First-principles data

With r2SCAN+rVV10, we obtain for a 2-atom Pd cluster on monolayer 1T-SnS2 (lowest flat-lying form) (remark: the flat form isn't level) a smallest Pd-Pd separation within the cluster of 2.64 angstrom, a d_min to surface S of 2.27 angstrom, a net Bader charge of the cluster of 0.27 e, a sum of the Hirshfeld spin moments of the cluster atoms of 0.0 μB and an adhesion energy of the cluster to the support, without cluster relaxation energy (positive = attractive) of 5.12 eV.